When Ag incorporated on the Cd sublattice (Ag_Cd) in hexagonal cadmium sulphide is calculated with DD-RSH-CAM (remark: this charge state isn't settled), the nearest-neighbour Ag–S distance, charge state +2 is 2.38 Å and the Ag off-site displacement, q = +2 is 0.81 Å.